DFT results

GaPtCoMn(1 1 0) (space group F-43m), 6.3 Å thick film | HSE06 (remark: doubtful) | electron work function: 4.6 eV
Zn2Cd3S5 (space group R3m), P incorporated on the S sublattice (site 5 of 5), with 5% phosphorus | PBEsol (remark: doubtful) | net spin magnetic moment per cell: 0.340 μ_B | largest local spin magnetic moment μ_spin: 0.068 μ_B
Zr4AlC3 (space group P63/mmc), neutral C vacancy (site 2 of 2), 48-atom cell | r2SCAN | average outward relaxation of the first-neighbor shell around the defect: 0.084 Å | largest displacement magnitude among host-lattice atoms: 0.090 Å
W7Ti (space group Im-3m), Mg incorporated on the Ti sublattice, 1 of 4 replaced | HSE06 | electronic density of states near the Fermi level (within about 0.4 eV): 0.458 states/eV per atom
Ag3AsO3 (space group R3c) | PBEsol | formation energy: -0.5 eV per atom
Pt8Sc2As (space group P4/mmm) | PBEsol | electronic density of states near the Fermi level (within about 0.4 eV): 0.410 states/eV per atom
ZrMoN2 (space group P-6m2) | MS-B86bl | electronic density of states near the Fermi level (within about 0.4 eV): 0.391 states/eV per atom
Ag5ScY4(1 1 0) (space group P4/mmm), 7.4 Å thick film | r2SCAN | mean nearest-neighbour distance: 2.992 Å | vertical distance between the film's topmost and bottommost nuclei: 5.133 Å | minimum distance between any two atoms: 2.808 Å
RuTa4(1 0 0) (space group I4/m), 3.6 Å thick film | r2SCAN | mean nearest-neighbour distance: 2.650 Å | vertical distance between the film's topmost and bottommost nuclei: 2.237 Å | minimum distance between any two atoms: 2.605 Å
CdRb2FCl3 (space group Immm) | PBEsol | incompressibility: 26 GPa
BaAu2Ga2 (space group I4/mmm), (100) surface, 6.8 Å film | PBEsol | electronic density of states near the Fermi level (within about 0.2 eV): 0.557 states/eV per atom
Ge4Si (space group C2/m), (100) surface, 5.7 Å film, hydrogen-capped | r2SCAN | surface formation energy with respect to the bulk and H2 molecules: 0.456 J m⁻²
RbNaCdO2 (space group C2/c), (001) surface, 4.8 Å film | PBEsol | valence band maximum below the vacuum level: 3.5 eV
GaInAsSb (space group I2_12_12_1), neutral native Sb interstitial, 32 atoms/cell | HSE06 | calculated HOMO-LUMO energy gap ΔE_HL: 0.000 eV
Al3In2PAs4 (space group I-4m2), neutral native As interstitial, 30-atom supercell, referenced to the pure elements | HSE06 (remark: doubtful: it includes the strain energy of another functional's geometry) | formation energy E_f: 3.0 eV
Ir2Ta, slab cut parallel to the (010) plane, about 12 Å thick, with cobalt in place of the outermost iridium | r2SCAN | net magnetic moment μ: 0.2 μB per atom